AlBPSb (P3m1, no. 156), under uniaxial strain of +2.4% in the [0001] direction by PBEsol+SOC -> strain energy 7.082 meV/atom, applied uniaxial stress (σ > 0 for tension) 4.842 GPa
Li2O (Fm-3m), -2% biaxial strain in the (001) plane by rigid-ion Morse (force field) -> strain energy 3.592 meV/atom, half-trace of the in-plane stress tensor (compression negative) -3.536 GPa
fluorite-type Ga2Pt, applied [110]–[001] shear of +2.25% by PET-OMat-S (machine-learned potential) -> strain energy 0.643 meV/atom, shear component of the stress tensor 0.519 GPa
fcc Ir (Fm-3m), -1.5% biaxial strain in the (001) plane by PET-OMat-S (machine-learned potential) -> strain energy 12.70 meV/atom, half-trace of the in-plane stress tensor (compression negative) -9.718 GPa
C (R-3m, no. 166), +2.4% (0001) biaxial strain by rev-vdW-DF2 -> strain energy 35.23 meV/atom, half-trace of the in-plane stress tensor (compression negative) 25.92 GPa
AlGaO3 (R3m, no. 160), +1% (0001) biaxial strain, out-of-plane dimension fixed by PBE+D3(BJ) -> strain energy 2.418 meV/atom, half-trace of the in-plane stress tensor (compression negative) 4.301 GPa
3R-AgInO2, +2.4% (0001) biaxial strain by AM05 -> strain energy 9.387 meV/atom, half-trace of the in-plane stress tensor (compression negative) 3.998 GPa
CuAu-ordered GaInP2 (P-4m2, no. 115), +2% (001) biaxial strain by MACE-MPA-0 (machine-learned potential) -> strain energy 5.819 meV/atom, half-trace of the in-plane stress tensor (compression negative) 1.901 GPa
AuIn2 (Fm-3m), +3% biaxial strain in the (111) plane by DFT (r2SCAN) (remark: doubtful) -> strain energy 13.16 meV/atom
zinc-blende AsGa (F-43m, no. 216), -2% (001) biaxial strain by DFT (PBE) -> strain energy 6.552 meV/atom, half-trace of the in-plane stress tensor (compression negative) -2.265 GPa
hexagonal MoP, +4.5% (10-10) biaxial strain, out-of-plane dimension fixed by PET-OMat-S (machine-learned potential) -> strain energy 90.60 meV/atom, half-trace of the in-plane stress tensor (compression negative) 19.96 GPa
AlN2Sc (P-4m2, no. 115), +2% (001) biaxial strain, out-of-plane dimension fixed by PET-OMAD-S (machine-learned potential) -> strain energy 10.59 meV/atom, half-trace of the in-plane stress tensor (compression negative) 6.668 GPa
zinc-blende GaP, +0.8% (001) biaxial strain by GFN1-xTB (tight binding) -> strain energy 0.946 meV/atom, half-trace of the in-plane stress tensor (compression negative) 0.832 GPa
Ge2Si (I4_1/amd, no. 141), +1% (001) biaxial strain by LAK -> strain energy 2.136 meV/atom, half-trace of the in-plane stress tensor (compression negative) 1.486 GPa
InN2Sc (R3m, no. 160), -0.8% (0001) biaxial strain by DFT (LDA) -> strain energy 1.674 meV/atom, half-trace of the in-plane stress tensor (compression negative) -2.332 GPa
galena (PbS) (Fm-3m, no. 225), +1% (001) biaxial strain by DFT (r2SCAN) -> strain energy 2.312 meV/atom, half-trace of the in-plane stress tensor (compression negative) 1.415 GPa
InLiO2 (I4_1/amd, no. 141), +1% (001) biaxial strain by PBE+D3 -> strain energy 1.361 meV/atom, half-trace of the in-plane stress tensor (compression negative) 1.964 GPa
zinc-blende BP (F-43m), -3% uniaxial strain along [111] by GFN1-xTB (tight binding) -> strain energy 12.61 meV/atom, applied uniaxial stress (σ > 0 for tension) -11.40 GPa
cubic AsB (F-43m, no. 216), under uniaxial strain of +2.4% in the [111] direction by GFN1-xTB (tight binding) -> strain energy 7.820 meV/atom, applied uniaxial stress (σ > 0 for tension) 7.855 GPa
fluorite-type SrCl2 (Fm-3m), -1.5% uniaxial strain along [111] by PBE+D3 -> strain energy 0.605 meV/atom, applied uniaxial stress (σ > 0 for tension) -0.414 GPa
L10 AlTi, +3% (001) biaxial strain by PET-MAD-S 1.6 (machine-learned potential) -> strain energy 13.14 meV/atom, half-trace of the in-plane stress tensor (compression negative) 4.182 GPa
Al3PAs2 (P3m1), +1% biaxial strain in the (10-10) plane by PET-OMat-S+D3(BJ) (machine-learned potential) -> strain energy 2.062 meV/atom, half-trace of the in-plane stress tensor (compression negative) 1.496 GPa
NiP4Si3 (I-42m, no. 121), +2% (001) biaxial strain, out-of-plane dimension fixed by DFT (r2SCAN) -> strain energy 10.71 meV/atom, half-trace of the in-plane stress tensor (compression negative) 4.825 GPa
As2BGa (P-4m2, no. 115), -1% (001) biaxial strain by DFT (PBEsol) -> strain energy 2.171 meV/atom, half-trace of the in-plane stress tensor (compression negative) -1.847 GPa